Calculated properties

r²SCAN+D4 predicts that the (010) facet of neodymium telluride (Nd2Te5) (Cmcm) has a surface energy of 0.15 J/m².
DFT (r2SCAN) gives the (110) surface of rock-salt InAs (Fm-3m) a surface energy of 0.53 J/m². When InAs (F-43m) is measured, the surface energy is 0.43 J/m² (single crystal, (110) face, indentation).
r²SCAN+rVV10 gives the (01-1) facet of ordered Sb2Se2.25S0.75 (P-1) a surface energy of 0.27 J/m².
DFT (r2SCAN) predicts that the (-111) facet of Ti7Mo(CO3)16 (P-1) (remark: perhaps lowered by a distortion) has a surface energy of 0.59 J/m².
DFT (r2SCAN) gives the (10-10) facet of titanium molybdenum nitride (TiMoN2) (P-6m2) a surface energy of 1.77 J/m².
DFT (r2SCAN) predicts that the (20-25) surface of Y2Co3Si (R-3m) has a surface energy of 1.39 J/m².
DFT (r2SCAN) predicts that the (001) facet of gold indium selenide (AuInSe2) (I-42m) has a surface energy of 0.09 J/m².
DFT (r2SCAN) predicts that the (103) facet of Mn-Ir-Al compound MnIrAl2 (P4/mmm) has a surface energy of 1.78 J/m².
DFT (r2SCAN) predicts that the (211) facet of scandium silver germanide (Sc2AgGe2) (P4/mbm) has a surface energy of 1.15 J/m².
DFT (r2SCAN) gives the (100) facet of tin iridium oxide (SnIrO4) (P21/c) (remark: may be polar) a surface energy of 1.79 J/m².
r²SCAN+rVV10 gives the (122) surface of Cd4TeSe3 (Pmm2) a surface energy of 0.44 J/m².
DFT (r2SCAN) predicts that the (021) facet of strontium beryllium phosphide (Sr2BeP2) (Cmc21) has a surface energy of 0.81 J/m².
DFT (r2SCAN) gives the (001) facet of Sc-Ta-Ru compound Sc3TaRu4 (I4/mmm) a surface energy of 2.58 J/m².
DFT (r2SCAN) gives the (112) facet of Hf-Nb-Mo compound HfNb2Mo (Immm) a surface energy of 2.23 J/m².
DFT (r2SCAN) predicts that the (118) facet of mercury cadmium zinc telluride (Hg2Cd2ZnTe5) (I-4m2) has a surface energy of 0.26 J/m².
r²SCAN+U predicts that the (101) facet of copper molybdate-III has a surface energy of 0.57 J/m².